Relaxed structures from a DFT study of CH2C(CH)NCCHN adsorbed on Co/Si-terminated CoSi2(110)

They can include metastable forms and reference structures, such as a clean host or a free molecule. Learned potentials proposed many of the starting structures, and made any amorphous part.

A slab (C5Co30H4N2Si60), relaxed in rev-vdW-DF2 with the first 54 atoms held:
101
Lattice="11.3475 0 0 -3.7825 10.6985 0 0 0 22.5" pbc="T T F"
Co 0 0 6
Si 6.935 0.446 6
Si 9.456 1.337 6
Co 5.043 1.783 6
Si 0.63 2.229 6
Si 3.152 3.12 6
Co -1.261 3.566 6
Si 5.674 4.012 6
Si 8.195 4.904 6
Co 3.783 5.349 6
Si -0.63 5.795 6
Si 1.891 6.687 6
Co -2.522 7.132 6
Si 4.413 7.578 6
Si 6.935 8.47 6
Co 2.522 8.915 6
Si -1.891 9.361 6
Si 0.63 10.253 6
Si 1.261 0.446 7.891
Co 8.195 0.892 7.891
Si 3.783 1.337 7.891
Si 6.304 2.229 7.891
Co 1.891 2.675 7.891
Si 8.826 3.12 7.891
Si 0 4.012 7.891
Co 6.935 4.458 7.891
Si 2.522 4.904 7.891
Si 5.043 5.795 7.891
Co 0.63 6.241 7.891
Si 7.565 6.687 7.891
Si -1.261 7.578 7.891
Co 5.674 8.024 7.891
Si 1.261 8.47 7.891
Si 3.782 9.361 7.891
Co -0.63 9.807 7.891
Si 6.304 10.253 7.891
Co 0 0 9.783
Si 6.935 0.446 9.783
Si 9.456 1.337 9.783
Co 5.043 1.783 9.783
Si 0.63 2.229 9.783
Si 3.152 3.12 9.783
Co -1.261 3.566 9.783
Si 5.674 4.012 9.783
Si 8.195 4.904 9.783
Co 3.783 5.349 9.783
Si -0.63 5.795 9.783
Si 1.891 6.687 9.783
Co -2.522 7.132 9.783
Si 4.413 7.578 9.783
Si 6.935 8.47 9.783
Co 2.522 8.915 9.783
Si -1.891 9.361 9.783
Si 0.63 10.253 9.783
Si 6.341 2.275 11.594
Co 6.911 4.513 11.561
Co 0.649 6.232 11.602
Si 1.275 8.431 11.649
Si 3.83 9.327 11.624
Si 6.289 10.229 11.647
Si 1.231 0.417 11.719
Co 8.174 0.898 11.715
Si 3.835 1.377 11.718
Si 8.782 3.181 11.654
Si -0.009 4.046 11.655
Si 2.524 4.881 11.681
Si 4.992 5.775 11.694
Si 7.602 6.693 11.697
Si -1.236 7.573 11.681
Co 5.702 7.988 11.67
Co 1.85 2.634 11.802
Co -0.628 9.824 11.813
Si 9.484 1.511 13.427
Co 11.261 0.032 13.524
Co 5.265 1.96 13.523
Co 9.982 3.804 13.502
Si 5.722 4.156 13.516
Si 1.927 6.648 13.54
Co -2.435 6.978 13.545
Si 4.398 7.474 13.502
Si 7.026 8.475 13.518
Co 2.594 8.854 13.469
Si 0.804 10.226 13.497
Si 7.064 0.283 13.635
Si 0.449 2.439 13.629
Si 7.97 4.881 13.609
Co 3.742 5.226 13.592
Si -0.419 5.908 13.622
Si 3.142 2.933 13.678
Si -1.913 9.244 13.688
C 4.309 0.837 14.825
N 6.657 1.389 14.937
C 0.66 1.23 15.022
N 3.018 1.436 14.954
C 1.962 0.68 15.257
C 5.421 1.467 15.487
C -1.642 9.933 15.538
H -0.078 1.165 15.829
H -0.686 9.657 15.999
H -2.495 9.526 16.1
H 5.258 2.132 16.347

A slab (C5Co30H4N2Si60), relaxed in rev-vdW-DF2 with the first 54 atoms held:
101
Lattice="11.3475 0 0 -3.7825 10.6985 0 0 0 22.5" pbc="T T F"
Co 0 0 6
Si 6.935 0.446 6
Si 9.456 1.337 6
Co 5.043 1.783 6
Si 0.63 2.229 6
Si 3.152 3.12 6
Co -1.261 3.566 6
Si 5.674 4.012 6
Si 8.195 4.904 6
Co 3.783 5.349 6
Si -0.63 5.795 6
Si 1.891 6.687 6
Co -2.522 7.132 6
Si 4.413 7.578 6
Si 6.935 8.47 6
Co 2.522 8.915 6
Si -1.891 9.361 6
Si 0.63 10.253 6
Si 1.261 0.446 7.891
Co 8.195 0.892 7.891
Si 3.783 1.337 7.891
Si 6.304 2.229 7.891
Co 1.891 2.675 7.891
Si 8.826 3.12 7.891
Si 0 4.012 7.891
Co 6.935 4.458 7.891
Si 2.522 4.904 7.891
Si 5.043 5.795 7.891
Co 0.63 6.241 7.891
Si 7.565 6.687 7.891
Si -1.261 7.578 7.891
Co 5.674 8.024 7.891
Si 1.261 8.47 7.891
Si 3.782 9.361 7.891
Co -0.63 9.807 7.891
Si 6.304 10.253 7.891
Co 0 0 9.783
Si 6.935 0.446 9.783
Si 9.456 1.337 9.783
Co 5.043 1.783 9.783
Si 0.63 2.229 9.783
Si 3.152 3.12 9.783
Co -1.261 3.566 9.783
Si 5.674 4.012 9.783
Si 8.195 4.904 9.783
Co 3.783 5.349 9.783
Si -0.63 5.795 9.783
Si 1.891 6.687 9.783
Co -2.522 7.132 9.783
Si 4.413 7.578 9.783
Si 6.935 8.47 9.783
Co 2.522 8.915 9.783
Si -1.891 9.361 9.783
Si 0.63 10.253 9.783
Co 8.219 0.934 11.628
Co 6.945 4.459 11.599
Si 1.237 8.548 11.623
Si 3.834 9.424 11.582
Si 1.248 0.407 11.683
Si 3.763 1.365 11.697
Si 6.286 2.244 11.684
Co 1.849 2.659 11.652
Si 8.848 3.152 11.739
Si 2.546 4.857 11.699
Si 5.03 5.749 11.71
Co 0.66 6.261 11.708
Si 7.611 6.651 11.704
Si -1.249 7.581 11.665
Co -0.643 9.821 11.653
Si 6.29 10.233 11.66
Si -0.036 4.022 11.764
Co 5.651 7.963 11.776
Si 2.078 6.908 13.283
Co 2.625 9.058 13.409
Si 6.919 0.563 13.541
Si 0.553 2.096 13.454
Si 5.793 4.009 13.54
Si 7.067 8.38 13.514
Si -1.896 9.295 13.524
Si 0.702 10.334 13.48
Co 7.51 10.6 13.52
Si 9.433 1.301 13.578
Co 5.006 1.874 13.564
Si 3.029 3.082 13.633
Si 8.095 4.844 13.603
Co 3.814 5.212 13.623
Si -0.439 5.752 13.635
Co -2.399 7.02 13.568
Co 10.019 3.573 13.684
Si 4.403 7.663 13.726
C 2.086 5.845 14.787
C 1.595 2.836 14.909
N 0.838 5.244 14.941
N 4.421 6.469 15.042
C 0.598 3.9 15.257
C 3.308 5.819 15.531
H 1.81 2.143 15.733
C -0.68 3.567 15.752
H -0.83 2.552 16.123
H -1.253 4.347 16.257
H 3.423 5.233 16.453

A slab (C5Co30H4N2Si60), relaxed in rev-vdW-DF2 with the first 54 atoms held:
101
Lattice="11.3475 0 0 -3.7825 10.6985 0 0 0 22.5" pbc="T T F"
Co 0 0 6
Si 6.935 0.446 6
Si 9.456 1.337 6
Co 5.043 1.783 6
Si 0.63 2.229 6
Si 3.152 3.12 6
Co -1.261 3.566 6
Si 5.674 4.012 6
Si 8.195 4.904 6
Co 3.783 5.349 6
Si -0.63 5.795 6
Si 1.891 6.687 6
Co -2.522 7.132 6
Si 4.413 7.578 6
Si 6.935 8.47 6
Co 2.522 8.915 6
Si -1.891 9.361 6
Si 0.63 10.253 6
Si 1.261 0.446 7.891
Co 8.195 0.892 7.891
Si 3.783 1.337 7.891
Si 6.304 2.229 7.891
Co 1.891 2.675 7.891
Si 8.826 3.12 7.891
Si 0 4.012 7.891
Co 6.935 4.458 7.891
Si 2.522 4.904 7.891
Si 5.043 5.795 7.891
Co 0.63 6.241 7.891
Si 7.565 6.687 7.891
Si -1.261 7.578 7.891
Co 5.674 8.024 7.891
Si 1.261 8.47 7.891
Si 3.782 9.361 7.891
Co -0.63 9.807 7.891
Si 6.304 10.253 7.891
Co 0 0 9.783
Si 6.935 0.446 9.783
Si 9.456 1.337 9.783
Co 5.043 1.783 9.783
Si 0.63 2.229 9.783
Si 3.152 3.12 9.783
Co -1.261 3.566 9.783
Si 5.674 4.012 9.783
Si 8.195 4.904 9.783
Co 3.783 5.349 9.783
Si -0.63 5.795 9.783
Si 1.891 6.687 9.783
Co -2.522 7.132 9.783
Si 4.413 7.578 9.783
Si 6.935 8.47 9.783
Co 2.522 8.915 9.783
Si -1.891 9.361 9.783
Si 0.63 10.253 9.783
Co 8.198 0.87 11.59
Si 6.337 2.25 11.64
Si 8.791 3.106 11.64
Co 6.93 4.48 11.612
Si 2.51 4.918 11.641
Co 5.649 8.026 11.601
Si 1.251 0.437 11.709
Si 3.815 1.367 11.68
Co 1.942 2.674 11.743
Si 0.001 3.969 11.667
Si 5.036 5.807 11.674
Si 7.54 6.692 11.66
Si -1.314 7.572 11.737
Si 1.276 8.459 11.702
Si 3.78 9.363 11.694
Co -0.636 9.802 11.707
Si 6.301 10.233 11.68
Co 0.59 6.242 11.781
Si 0.89 10.399 13.353
Si 7.007 0.559 13.549
Si 9.407 1.267 13.54
Co 5.147 1.913 13.54
Si 0.526 2.173 13.494
Co 10.007 3.472 13.482
Co 3.761 5.376 13.516
Si 1.952 6.77 13.541
Co 7.51 10.645 13.544
Si 5.701 4.14 13.564
Si 8.131 4.81 13.576
Si -0.699 5.624 13.55
Co 8.697 7.067 13.603
Si 4.463 7.572 13.558
Si 6.856 8.407 13.552
Co 2.611 8.968 13.575
Si -2.028 9.261 13.561
Si 3.058 3.249 13.738
N 3.712 2.006 14.792
C -1.126 6.788 14.914
C -0.096 10.348 14.923
N -0.818 9.142 15.005
C -0.242 7.941 15.139
C 3.151 0.867 15.282
C 1.197 7.745 15.285
H 1.771 8.646 15.595
H -1.516 6.322 15.832
H 2.269 0.95 15.934
H 1.461 6.907 15.947
